Calculated properties

compound	space group	method	result
DyPd₂Ga	Fm-3m, #225	DFT (PBE)	mass per unit volume 10.16 g/cm3; ΔE vs. competing phases 89 meV per atom; density of states at the Fermi energy 0.52 per eV per atom
MnB₄O₇	R-3, #148	r²SCAN+U	atomic volume 9.5 Å3/atom
FeO	I-4m2, #119	r²SCAN+U	total magnetic moment per atom 0.00 μB/atom
TlNiO₃	R3, #146	r²SCAN+U+rVV10	energetic preference for ferromagnetism over the lowest-lying alternative ordering 21 meV per magnetic atom